When V_O with 2 added H near the a-HfO$_2$/a-SiO$_2$ interface (z = 2.7 Å into amorphous HfO$_2$, with z = 0 at interface 1) is calculated with HISS (remark: one site in one model; a metastable level in HSE06; the same calculation in HSE06 missed its lab check), the thermodynamic charge-state transition energy (+2/+1) measured from the valence band top of amorphous HfO$_2$ is 5.36 eV, the thermodynamic charge-state transition energy (+1/0) measured from the valence band top of amorphous HfO$_2$ is 3.32 eV and the thermodynamic charge-state transition energy (-1/-2) measured from the valence band top of amorphous HfO$_2$ is 5.31 eV.
We ran HSE06 on r2SCAN geometries on an O atom (bonded to 2 In and 1 Zn at 1.92 to 2.11 Å) in a-In–Ga–Zn–O with cation ratio In:Ga:Zn = 2:1:3 (melt-quench model no. 3, without defects) (remark: such values missed their lab check; a learned potential made the glass) and found that its nuclear quadrupole coupling constant C_Q of ¹⁷O is 5.82 MHz.
When an O atom (bonded to 3 Ga; 2.74 Å from the defect) at an O vacancy (charge +2; the missing O was bonded to 2 Ga and 2 Zn; nearest metals Ga at 2.0 Å, Zn at 2.4 Å, Ga at 2.8 Å, Zn at 2.9 Å and Zn at 3.3 Å) in a-In–Ga–Zn–O with cation ratio In:Ga:Zn = 1:4:1 is calculated with r2SCAN meta-GGA (remark: such values missed their lab check; a learned potential made the glass), the nuclear quadrupole coupling constant C_Q of ¹⁷O is 6.23 MHz and the quadrupolar asymmetry parameter η$_Q$ is 0.44.
We ran PBEsol on r2SCAN geometries on In migration by the vacancy mechanism in TiSi (Pnma) (on Si's site, paired with a vacancy of Si, axes b < c < a) (remark: the same calculation in r2SCAN missed its lab check) and found that its diffusion activation energy at constant vacancy concentration is 2.96 eV.
When Ni(CH2CHCH2)Cp adsorbed on Al/Ni-terminated NiAl(110) precovered with 3.0 (Cp) per nm² (1.64 nm² cell) is calculated with rev-vdW-DF2 (remark: this method missed its lab check on clean surfaces; the clean surface's cell may differ in width), the change in adsorbate binding energy from the clean surface (positive = weakened, negative = strengthened) is 0.06 eV.
When S on the O site in zincite (ZnO) (charge +1, spin 1/2, about C1 symmetry, nucleus: Zn with 3 O at 1.95 to 1.96 Å and 1 S at 2.26 Å, 2.26 Å from the atom with the most spin) is calculated with r2SCAN on HSE06 geometries (remark: this charge is never the stable one; not fully relaxed; probably depends on the cell's size; sensitive to the k-mesh), the quadrupole coupling constant of ⁶⁷Zn is 9.92 MHz and the atomic spin population (Voronoi partitioning) is 0.006 electrons.
We ran B2GP-PLYP-D3(BJ)//ωB97X-D3(BJ) on the gas-phase dissociative electron attachment e⁻ + PdCl2(cod) → PdCl(cod) + Cl⁻ (cod: 1,5-cyclooctadiene) (remark: not checked against measurements) and found that its thermochemical onset at 0 K is -0.49 eV.
We ran transition-state theory on rev-vdW-DF2//r2SCAN+rVV10 on the reaction CH3* → CH2* + H* (decomposition of an adsorbed fragment; the group's H moves to a surface As atom that is bonded to its site, and its C atom bonds to a surface In atom that is two bonds from its site) at two bonded surface atoms (In-CH3 and As-H) on otherwise clean InAs(110) (1.57 nm² cell) (remark: r2SCAN+rVV10 missed its lab check on barriers) and found that its log k (base 10, s⁻¹), 400 °C is -9.4, its log k (base 10, s⁻¹), 550 °C is -5.3 and its log k (base 10, s⁻¹), 700 °C is -2.5.